First-principles data

compound & symmetry & system & functional & remark & effective vibrational quantum ħΩ at charge 0 along the generalized coordinate Q between charge states 0 and -1 [meV] & reorganization energy in charge state -1, from the optimized geometry of charge state 0 [eV] & Huang–Rhys S of the final charge state -1 after a vertical transition at the geometry of charge state 0 & effective vibrational quantum ħΩ at charge -1 along the generalized coordinate Q between charge states 0 and -1 [meV] & PL FWHM (0 K, electron capture, initial charge 0) [eV] \\
\hline
HfZrO4 & No. 7 & Fe-for-Hf substitution, spin magnetic moments of 6 and 5 μB in charge states 0 and -1, respectively & r²SCAN & the same atoms are lower as another defect; the spin is unsure; such values missed their lab check & 27 & 1.01 & 25 & 34 & 0.53 \\